DFT results

Cs₆K₃AlSb₄ (P6₃/mmc, #194) was studied in r2SCAN+rVV10, where its root mean square atomic displacement (Cs, ∥ c, 298 K) equals 0.180 Å, its 298 K rms displacement ⟨u_⊥c²⟩^(1/2) of cesium atoms equals 0.172 Å, its root mean square atomic displacement (K, ∥ c, 298 K) equals 0.165 Å, its 298 K rms displacement ⟨u_⊥c²⟩^(1/2) of potassium atoms equals 0.172 Å, its root mean square atomic displacement (Al, ∥ c, 298 K) equals 0.128 Å and its 298 K rms displacement ⟨u_⊥c²⟩^(1/2) of aluminum atoms equals 0.130 Å.
Within r2SCAN, Hf2NiRuSb2 (I-42d) (at 600 K) is found to have a frequency at 50% cumulative lattice thermal conductivity for 100 nm grains of 73 1/cm and a frequency at 90% cumulative lattice thermal conductivity for 100 nm grains of 153 1/cm.